r2SCAN run on trigonal ordered Mg₀.₂₅Zn₀.₇₅O in #156, +1.5% uniaxial strain along [0001] finished: mean lateral strain ε_lat = -0.516 %
r2SCAN run on rhombohedral ordered PbS₀.₆Se₀.₄ in #166, -1.5% uniaxial strain along [0001] finished: mean lateral strain ε_lat = 0.513 %
r2SCAN run on rhombohedral ordered Mg₀.₅Cd₀.₅S in #160, -0.5% uniaxial strain along [0001] finished: mean lateral strain ε_lat = 0.147 %
r2SCAN run on BaRh2Sn in R-3m, -0.75% uniaxial strain along [0001] finished: mean lateral strain ε_lat = 0.083 %
r2SCAN run on trigonal YAlN₂ in #156, +3% uniaxial strain along [1-100] finished: mean lateral strain ε_lat = -0.936 %
PBEsol run on rhombohedral zinc hexafluorozirconate (ZnZrF₆) in #148, +1.6% uniaxial strain along [0001] finished: mean lateral strain ε_lat = -0.629 %
r2SCAN run on tetragonal InAl₂PAs₂ in #119, -2% uniaxial strain along [110] finished: mean lateral strain ε_lat = 0.691 %
r2SCAN run on hexagonal lanthanum(III) oxide in #164, -1.5% uniaxial strain along [1-100] finished: mean lateral strain ε_lat = 0.677 %
r2SCAN+rVV10 run on rhombohedral Ge₂S₃ in #148, -1% uniaxial strain along [0001] finished: mean lateral strain ε_lat = 0.120 %